DFT results

Compound	System	Method	Remark	Lu(5d) character of the attached electron's orbital at the anion's equilibrium geometry [%]	Portion of the geometry-optimised anion's extra-electron orbital falling outside the shells occupied in the free atoms [%]	RMS orbital radius of the additional electron in the relaxed negative ion [Å]
gaseous LuCl	name: lutetium monochloride	ωB97M-V//ωB97X-D3(BJ)	more diffuse functions might bind the anion more	19	81	3.9